Computed values

formula & symmetry & theory & DOS within ~0.4 eV of E$_{F}$ [states/eV per atom] \\
\hline
Cu$_{2}$Pd & I4/mmm & DFT-HSE06 & 0.174 \\
InRh$_{3}$ & I4/mmm & HISS & 0.447 \\